Simulation summary

F5PdRb2 [P4/mmm], at 7.5 GPa by DFT (PBEsol) => min. optical phonon freq. at Γ (imag. as negative) 75.47 cm⁻¹
YLaCu [Cmcm] by HSE06 hybrid DFT => min. optical phonon freq. at Γ (imag. as negative) 54.91 cm⁻¹